{"compound": "SrPdAgSi2", "space_group": "I-4m2", "system": "(100) surface, 8.7 Å film", "method": "DFT-r2SCAN", "surface energy [J/m2]": 1.04}
{"compound": "half-Heusler TaCoSn", "space_group": "F-43m", "system": "(110) surface, 10.4 Å film", "method": "DFT-PBEsol", "surface energy [J/m2]": 2.49}
{"compound": "La5RuSn2(010)", "space_group": "Pbam", "system": "t_film = 6.2 Å", "method": "DFT-PBEsol", "surface energy [J/m2]": 0.90}
{"compound": "Nb5CrMn4(110)", "space_group": "P4/mmm", "system": "t_film = 8.6 Å", "method": "r²SCAN+rVV10", "surface energy [J/m2]": 2.63}
{"compound": "Ti7Rh(100)", "space_group": "Immm", "system": "t_film = 6.1 Å", "method": "HISS", "remark": "doubtful: it includes the strain energy of another functional's geometry", "surface energy [J/m2]": 2.21}
{"compound": "AuCu5(100)", "space_group": "Cmmm", "system": "t_film = 9.2 Å", "method": "DFT-PBEsol", "surface energy [J/m2]": 1.72}
{"compound": "Pt2Ni(100)", "space_group": "I4/mmm", "system": "t_film = 4.1 Å", "method": "DFT-HSE06", "remark": "doubtful: it includes the strain energy of another functional's geometry", "surface energy [J/m2]": 2.01}
{"compound": "Pb4SnSe2Te3", "space_group": "Cm", "system": "(010) surface, 4.4 Å film", "method": "PET-OMAD-S (machine-learned potential)", "surface energy [J/m2]": 0.24}
{"compound": "Ti2WCu(110)", "space_group": "P4/mmm", "system": "t_film = 8.9 Å", "method": "LDA (VWN)", "remark": "doubtful: it includes the strain energy of another functional's geometry", "surface energy [J/m2]": 2.43}
{"compound": "CoPtCuAl5", "space_group": "P4mm", "system": "(110) surface, 8.0 Å film", "method": "HSE12s", "remark": "doubtful: it includes the strain energy of another functional's geometry", "surface energy [J/m2]": 1.25}
{"compound": "NbPt2Pd6(001)", "space_group": "C2/m", "system": "t_film = 17.7 Å", "method": "SCAN+rVV10", "remark": "doubtful: it includes the strain energy of another functional's geometry", "surface energy [J/m2]": 1.95}
{"compound": "Sc2TiB6", "space_group": "P6/mmm", "system": "(10-10) surface, 4.6 Å film", "method": "DFT-r2SCAN", "surface energy [J/m2]": 3.00}
{"compound": "Be2Hf(11-20)", "space_group": "P6/mmm", "system": "t_film = 11.3 Å", "method": "optB86b-vdW", "remark": "doubtful: it includes the strain energy of another functional's geometry", "surface energy [J/m2]": 2.80}
{"compound": "RhSbS(001)", "space_group": "P2_13", "system": "t_film = 12.0 Å", "method": "MACE-MPA-0 (machine-learned potential)", "surface energy [J/m2]": 0.86}
{"compound": "RbAgS3(001)", "space_group": "C2/c", "system": "t_film = 3.5 Å", "method": "r²SCAN+SOC", "remark": "doubtful: it includes the strain energy of another functional's geometry", "surface energy [J/m2]": 0.15}
{"compound": "U4ReOsAl6(10-10)", "space_group": "P-3m1", "system": "t_film = 13.6 Å", "method": "DFT-PBEsol", "surface energy [J/m2]": 1.50}
{"compound": "La3Cu", "space_group": "Imm2", "system": "(100) surface, 9.0 Å film", "method": "r²SCAN+SOC", "remark": "doubtful: it includes the strain energy of another functional's geometry", "surface energy [J/m2]": 0.91}
{"compound": "Mo2CSi(11-20)", "space_group": "P-6m2", "system": "t_film = 4.4 Å", "method": "DFT-PBEsol", "surface energy [J/m2]": 2.73}
{"compound": "Ti4CO5(100)", "space_group": "C2/m", "system": "t_film = 6.1 Å", "method": "MACE-MPA-0 (machine-learned potential)", "surface energy [J/m2]": 0.90}
{"compound": "LiBaGaP2", "space_group": "C2/m", "system": "(100) surface, 10.8 Å film", "method": "PET-OMAD-S+D3(BJ) (machine-learned potential)", "surface energy [J/m2]": 1.23}
{"compound": "VNi3(100)", "space_group": "Pmmn", "system": "t_film = 4.0 Å", "method": "r²SCAN+rVV10", "surface energy [J/m2]": 2.76}
{"compound": "Mg7InSn2", "space_group": "I4/mmm", "system": "(100) surface, 4.8 Å film", "method": "MS-B86bl", "remark": "doubtful: it includes the strain energy of another functional's geometry", "surface energy [J/m2]": 0.60}
{"compound": "Ba2SnBi2", "space_group": "P4/mbm", "system": "(100) surface, 16.8 Å film", "method": "PET-OMAD-S (machine-learned potential)", "remark": "doubtful: the cells may differ in a second way, such as a distortion that only some of them made, so their differences needn't come from the stated change", "surface energy [J/m2]": 0.34}
{"compound": "NaAcPb2S4(100)", "space_group": "I4/mmm", "system": "t_film = 5.9 Å", "method": "r²SCAN+SOC", "remark": "doubtful: it includes the strain energy of another functional's geometry", "surface energy [J/m2]": 0.27}